DFT results

Crystal, Method, Shortest distance across the interface [Å], Dipole-induced potential shift at the interface [eV]
TiSe2(0001) (P-3m1)/HgCdTe2(112) (P-4m2) [zincblende (110)], r2SCAN+rVV10, 3.41, 0.32
Ag(111) (Fm-3m)/CaMg2N2(0001) (P-3m1), r2SCAN+rVV10, 2.72, 1.47